{"formula": "intermetallic CoAg7", "sg": "No. 225", "xc": "GGA-PBEsol", "remark": "not the ground state", "C44 [GPa]": 58.84, "largest local magnetic moment (spin contribution) [Bohr magnetons]": 1.708, "polycrystalline Poisson's ratio ν (Hill average)": 0.354, "longitudinal sound speed in the polycrystalline material [km s⁻¹]": 4.071, "transverse elastic wave velocity in the polycrystal [km s⁻¹]": 1.936, "Debye temperature Θ_D from the average sound velocity [K]": 257.2}
{"formula": "tin mercury sulfide SnHgS2", "sg": "No. 164", "xc": "PET-OMat-S (machine-learned potential)", "remark": "doubtful: it relaxed to a cell whose proportions differ from the given one's by over 8%", "C44 [GPa]": 1.20, "polycrystalline Poisson's ratio ν (Hill average)": 0.255}
{"formula": "hafnium manganese iridium germanide HfMnIrGe", "sg": "No. 216", "case": "on the lattice of TiMnIrGe", "xc": "GGA-PBEsol", "C44 [GPa]": 118.0, "largest local magnetic moment (spin contribution) [Bohr magnetons]": 0.000, "polycrystalline Poisson's ratio ν (Hill average)": 0.341, "longitudinal sound speed in the polycrystalline material [km s⁻¹]": 5.625, "transverse elastic wave velocity in the polycrystal [km s⁻¹]": 2.764, "Debye temperature Θ_D from the average sound velocity [K]": 392.1}
{"formula": "V5Ir4Pd", "sg": "P4/mmm", "xc": "PET-MAD-S 1.6 (machine-learned potential)", "C44 [GPa]": 113.4, "polycrystalline Poisson's ratio ν (Hill average)": 0.327, "longitudinal sound speed in the polycrystalline material [km s⁻¹]": 5.088, "transverse elastic wave velocity in the polycrystal [km s⁻¹]": 2.581, "Debye temperature Θ_D from the average sound velocity [K]": 359.1}
{"formula": "intermetallic Fe4CoTl5", "sg": "No. 123", "xc": "SevenNet-l3i5 (machine-learned potential)", "C44 [GPa]": 37.35, "polycrystalline Poisson's ratio ν (Hill average)": 0.434}
{"formula": "intermetallic CaLaMg", "sg": "No. 107", "xc": "SevenNet-l3i5 (machine-learned potential)", "C44 [GPa]": 14.20, "polycrystalline Poisson's ratio ν (Hill average)": 0.332, "longitudinal sound speed in the polycrystalline material [km s⁻¹]": 3.520, "transverse elastic wave velocity in the polycrystal [km s⁻¹]": 1.763, "Debye temperature Θ_D from the average sound velocity [K]": 180.7}
{"formula": "PtRu8", "sg": "I4/mmm", "xc": "PET-OMat-S (machine-learned potential)", "C44 [GPa]": 227.0, "polycrystalline Poisson's ratio ν (Hill average)": 0.250, "longitudinal sound speed in the polycrystalline material [km s⁻¹]": 6.235, "transverse elastic wave velocity in the polycrystal [km s⁻¹]": 3.601, "Debye temperature Θ_D from the average sound velocity [K]": 493.9}
{"formula": "cobalt nickel silicide CoNi2Si4", "sg": "No. 166", "xc": "MACE-MPA-0 (machine-learned potential)", "C44 [GPa]": 75.81, "polycrystalline Poisson's ratio ν (Hill average)": 0.406}
{"formula": "CoAuPd4Sn6", "sg": "P-3m1", "xc": "MACE-MPA-0 (machine-learned potential)", "C44 [GPa]": 44.83, "polycrystalline Poisson's ratio ν (Hill average)": 0.365, "longitudinal sound speed in the polycrystalline material [km s⁻¹]": 3.656, "transverse elastic wave velocity in the polycrystal [km s⁻¹]": 1.683, "Debye temperature Θ_D from the average sound velocity [K]": 206.0}
{"formula": "yttrium scandium antimonide Y5Sc3Sb8", "sg": "No. 166", "xc": "MACE-MPA-0 (machine-learned potential)", "C44 [GPa]": 49.61, "polycrystalline Poisson's ratio ν (Hill average)": 0.245, "longitudinal sound speed in the polycrystalline material [km s⁻¹]": 4.408, "transverse elastic wave velocity in the polycrystal [km s⁻¹]": 2.562, "Debye temperature Θ_D from the average sound velocity [K]": 277.7}
{"formula": "intermetallic Ag7Pt2", "sg": "No. 139", "xc": "PET-OMat-S (machine-learned potential)", "C44 [GPa]": 45.56, "polycrystalline Poisson's ratio ν (Hill average)": 0.370, "longitudinal sound speed in the polycrystalline material [km s⁻¹]": 3.550, "transverse elastic wave velocity in the polycrystal [km s⁻¹]": 1.612, "Debye temperature Θ_D from the average sound velocity [K]": 209.8}
{"formula": "Sn2SiSSe5", "sg": "No. 156", "case": "on the lattice of Sn2GeSSe5", "xc": "rVV10", "C44 [GPa]": 10.08, "polycrystalline Poisson's ratio ν (Hill average)": 0.303}
{"formula": "intermetallic Ca2Ag3Ga", "sg": "No. 166", "xc": "SevenNet-l3i5 (machine-learned potential)", "C44 [GPa]": 16.08, "polycrystalline Poisson's ratio ν (Hill average)": 0.343, "longitudinal sound speed in the polycrystalline material [km s⁻¹]": 3.744, "transverse elastic wave velocity in the polycrystal [km s⁻¹]": 1.832, "Debye temperature Θ_D from the average sound velocity [K]": 219.3}
{"formula": "scandium yttrium nitride Sc4YN5", "sg": "No. 87", "xc": "MACE-MPA-0 (machine-learned potential)", "C44 [GPa]": 156.9, "polycrystalline Poisson's ratio ν (Hill average)": 0.175, "longitudinal sound speed in the polycrystalline material [km s⁻¹]": 9.016, "transverse elastic wave velocity in the polycrystal [km s⁻¹]": 5.658, "Debye temperature Θ_D from the average sound velocity [K]": 804.8}
{"formula": "CdZn3S2Te2", "sg": "No. 160", "xc": "Stillinger-Weber (force field)", "C44 [GPa]": 24.51, "polycrystalline Poisson's ratio ν (Hill average)": 0.340, "longitudinal sound speed in the polycrystalline material [km s⁻¹]": 4.939, "transverse elastic wave velocity in the polycrystal [km s⁻¹]": 2.434, "Debye temperature Θ_D from the average sound velocity [K]": 278.3}
{"formula": "magnesium cobalt platinum boride MgCoPt2B", "sg": "No. 123", "case": "on the lattice of MgCoNi2B", "xc": "GGA-PBEsol", "C44 [GPa]": 105.4, "largest local magnetic moment (spin contribution) [Bohr magnetons]": 0.000, "polycrystalline Poisson's ratio ν (Hill average)": 0.342, "longitudinal sound speed in the polycrystalline material [km s⁻¹]": 6.406, "transverse elastic wave velocity in the polycrystal [km s⁻¹]": 3.139, "Debye temperature Θ_D from the average sound velocity [K]": 472.2}